Calculated properties

DFT-HSE06 predicts that Ba$_2$Mo$_2$O$_4$(OH)F$_7$ (space group P1, No. 1) has a calculated minimum vertical gap between the valence and conduction bands of 5.26 eV and a calculated band-gap energy (incl. SOC) of 5.16 eV. DFT-HSE06 predicts that orthorhombic BeSiN2 (space group Pna21) has a calculated minimum vertical gap between the valence and conduction bands of 6.68 eV. DFT-HSE06 gives Ba2HgTeO6 (space group C2/m) a calculated minimum vertical gap between the valence and conduction bands of 2.81 eV and a calculated band-gap energy (incl. SOC) of 2.10 eV. DFT-HSE06 gives K$_2$ZnSnO$_3$ (space group P2$_1$3, No. 198) a calculated minimum vertical gap between the valence and conduction bands of 3.48 eV and a calculated band-gap energy (incl. SOC) of 3.27 eV. DFT-HSE06 gives HfSnO$_3$ (space group P2$_1$/c, No. 14) a calculated minimum vertical gap between the valence and conduction bands of 3.03 eV, a calculated band-gap energy (incl. SOC) of 2.98 eV, a ρ of 7.25 g/cm³ and a signed distance to the hull of all other phases (positive above) of 41 meV/atom. DFT-HSE06 predicts that Ta$_2$WO$_8$ (space group Cmm2, No. 35) has a calculated minimum vertical gap between the valence and conduction bands of 3.24 eV. DFT-HSE06 predicts that ordered AgMg$_{0.5}$Cd$_{0.5}$I$_3$ (space group R3, No. 146) has a calculated minimum vertical gap between the valence and conduction bands of 3.17 eV, a ρ of 4.85 g/cm³ and a signed distance to the hull of all other phases (positive above) of 39 meV/atom. DFT-HSE06 predicts that BiGe$_7$O$_{15}$F (space group P1, No. 1) (without spin polarization) has a calculated minimum vertical gap between the valence and conduction bands of 5.03 eV and a ρ of 3.98 g/cm³. DFT-HSE06 predicts that Sn$_2$GeO$_6$ (space group P4$_2$/mnm, No. 136) has a calculated minimum vertical gap between the valence and conduction bands of 2.91 eV and a calculated band-gap energy (incl. SOC) of 2.91 eV. In experiments on Bi2Se3 (phase not stated), the band gap is 0.3 eV (approximate value). In experiments on Bi2Se3 (tetradymite, R-3m), the band gap is 0.27 eV (298 K). DFT-HSE06 gives guanajuatite (Bi$_2$Se$_3$) a calculated minimum vertical gap between the valence and conduction bands of 1.40 eV and a calculated band-gap energy (incl. SOC) of 0.84 eV. DFT-HSE06 gives La$_2$Mo$_2$O$_9$ (space group P1, No. 1) a calculated minimum vertical gap between the valence and conduction bands of 4.26 eV, a calculated band-gap energy (incl. SOC) of 4.25 eV, a ρ of 5.47 g/cm³ and a signed distance to the hull of all other phases (positive above) of 36 meV/atom. DFT-HSE06 predicts that Cd4Si2O7F2 (space group P21/c) has a calculated minimum vertical gap between the valence and conduction bands of 3.83 eV, a calculated band-gap energy (incl. SOC) of 3.75 eV, a ρ of 5.50 g/cm³ and a signed distance to the hull of all other phases (positive above) of 10 meV/atom. DFT-HSE06 gives NaLiSiB$_3$ (space group P-3m1, No. 164) a calculated minimum vertical gap between the valence and conduction bands of 2.25 eV. HSE06+D3 gives (NH$_4$)$_2$ThW$_6$(S$_2$)$_6$S$_2$Cl$_{14}$ (space group R-3, No. 148) a calculated minimum vertical gap between the valence and conduction bands of 3.28 eV and a ρ of 4.28 g/cm³. DFT-HSE06 predicts that MgAlSbTe (space group Pc) has a calculated minimum vertical gap between the valence and conduction bands of 2.55 eV and a calculated band-gap energy (incl. SOC) of 2.20 eV. DFT-HSE06 gives Bi$_3$B$_4$Br$_5$ (space group R3, No. 146) a calculated minimum vertical gap between the valence and conduction bands of 1.71 eV.